Calculated properties

## NiPtRu2 (No. 156), -1.5% biaxial strain in the (0001) plane, other dimensions held
DFT-PBEsol results
remark: doubtful: the k-mesh, or the interpolation on it, may be too coarse
N(E) within ~0.2 eV of EF: 1.273 states/eV per atom

## PtRhCo2 (R-3m)
DFT-PBE results
N(E) within ~0.2 eV of EF: 1.249 states/eV per atom
⟨vF⟩: 3.273 10⁵ m/s
near-EF spin polarization: -54.60 %
maximum spin magnetic moment on a single atom: 1.930 μ_B
direction-averaged ωp: 6.382 eV
free-carrier plasma energy in the ab plane: 7.038 eV

## Mo7Nb (No. 229)
DFT-PBE results
N(E) within ~0.2 eV of EF: 0.582 states/eV per atom

## CuIr (No. 123)
PW91 results
N(E) within ~0.2 eV of EF: 1.559 states/eV per atom
⟨vF⟩: 3.408 10⁵ m/s

## LuYOsMg (F-43m), +1.6% uniaxial strain along [110]
DFT-r2SCAN results
N(E) within ~0.2 eV of EF: 0.574 states/eV per atom
⟨vF⟩: 4.661 10⁵ m/s
total energy per atom referenced to zero strain: 1.467 meV atom⁻¹
uniaxial tensile stress (negative in compression): 1.382 GPa

## MnFeB (No. 46)
DFT-PBEsol results
N(E) within ~0.2 eV of EF: 1.110 states/eV per atom
near-EF spin polarization: 34.56 %
maximum spin magnetic moment on a single atom: 0.786 μ_B

## LiCu2P2 (I4/mmm), +1.2% uniaxial strain along [001]
DFT-PBE results
N(E) within ~0.2 eV of EF: 0.197 states/eV per atom
total energy per atom referenced to zero strain: 1.061 meV atom⁻¹

## RuOsB4 (No. 25)
DFT-r2SCAN results
N(E) within ~0.2 eV of EF: 0.190 states/eV per atom

## Nb (No. 229)
revPBE results
N(E) within ~0.2 eV of EF: 1.567 states/eV per atom
⟨vF⟩: 5.440 10⁵ m/s

## ScGe2GaTe5 (P3m1), on the lattice of ScGe2SbTe5
DFT-PBE results
N(E) within ~0.2 eV of EF: 0.373 states/eV per atom

## Nb2Ta3C5 (No. 8), +1.5% uniaxial strain along [001]
DFT-r2SCAN results
N(E) within ~0.2 eV of EF: 0.773 states/eV per atom

## WNbCN (No. 25)
DFT-PBEsol results
N(E) within ~0.2 eV of EF: 0.126 states/eV per atom

## Ni2LaP2 (No. 139), -2% uniaxial strain along [110]
SCAN results
remark: doubtful: it relaxed to a cell whose proportions differ from the given one's by over 8%
N(E) within ~0.2 eV of EF: 0.618 states/eV per atom
total energy per atom referenced to zero strain: 2.286 meV atom⁻¹
uniaxial tensile stress (negative in compression): -2.665 GPa

## InBNP (Pmm2)
DFT-r2SCAN results
N(E) within ~0.2 eV of EF: 0.219 states/eV per atom

## AlAgMo3Nb3 (No. 25), +2.4% uniaxial strain along [010]
DFT-r2SCAN results
N(E) within ~0.2 eV of EF: 1.013 states/eV per atom
total energy per atom referenced to zero strain: 7.586 meV atom⁻¹
uniaxial tensile stress (negative in compression): 6.285 GPa

## NbTa2Si6 (No. 21), +2.4% uniaxial strain along [010]
DFT-PBEsol results
N(E) within ~0.2 eV of EF: 0.342 states/eV per atom
total energy per atom referenced to zero strain: 8.447 meV atom⁻¹
uniaxial tensile stress (negative in compression): 7.748 GPa

## CoTiSi (No. 189)
revPBE results
N(E) within ~0.2 eV of EF: 0.795 states/eV per atom

## WNbS2Se2 (No. 156)
GFN1-xTB (tight binding) results
N(E) within ~0.2 eV of EF: 0.764 states/eV per atom

## AlRuLa2O6 (No. 123), at 1.5 GPa
DFT-PBE results
N(E) within ~0.2 eV of EF: 0.294 states/eV per atom
near-EF spin polarization: -22.46 %

## Mg2Cd2S3Te (No. 47), at 8 GPa
r2SCAN+D4 results
N(E) within ~0.2 eV of EF: 0.052 states/eV per atom

## cubic TiC
MS2 results
N(E) within ~0.2 eV of EF: 0.130 states/eV per atom

## L12 Pt3Ga (Pm-3m)
WC results
N(E) within ~0.2 eV of EF: 0.642 states/eV per atom
⟨vF⟩: 3.513 10⁵ m/s

## OsTcO6 (P4/mmm)
DFT-r2SCAN results
N(E) within ~0.2 eV of EF: 0.287 states/eV per atom

## Sn2Cu3Ni3 (No. 166), at 20 GPa
DFT-r2SCAN results
N(E) within ~0.2 eV of EF: 0.363 states/eV per atom

## VMoS4 (No. 187), +1% uniaxial strain along [1-100]
DFT-PBEsol results
N(E) within ~0.2 eV of EF: 0.336 states/eV per atom
near-EF spin polarization: -36.26 %
maximum spin magnetic moment on a single atom: 0.729 μ_B

## Nb3Cr3C4 (No. 164), at 5 GPa
DFT-PBE results
remark: doubtful
N(E) within ~0.2 eV of EF: 0.927 states/eV per atom

## NbP (No. 187)
WC results
N(E) within ~0.2 eV of EF: 0.254 states/eV per atom
⟨vF⟩: 3.149 10⁵ m/s
relative energy vs. the I41md polymorph: 9.36 meV atom⁻¹

## VTaP2 (No. 44)
DFT-PBE results
remark: doubtful
N(E) within ~0.2 eV of EF: 0.228 states/eV per atom

## LiHg3 (P63/mmc), +2.4% biaxial strain in the (0001) plane
DFT-r2SCAN results
N(E) within ~0.2 eV of EF: 0.285 states/eV per atom

## WMoTe4, sheet, +0.75% biaxial strain in its plane
DFT-PBE results
N(E) within ~0.2 eV of EF: 0.179 states/eV per atom

## VCuOTe (No. 129), +1% biaxial strain in the (001) plane
DFT-PBEsol results
N(E) within ~0.2 eV of EF: 0.565 states/eV per atom
near-EF spin polarization: 75.15 %
maximum spin magnetic moment on a single atom: 2.022 μ_B
total energy per atom referenced to zero strain: 1.755 meV atom⁻¹
mean in-plane stress σ∥ (positive = tensile): 1.810 GPa

## InGe (No. 119)
DFT-PBEsol results
N(E) within ~0.2 eV of EF: 0.491 states/eV per atom
⟨vF⟩: 10.52 10⁵ m/s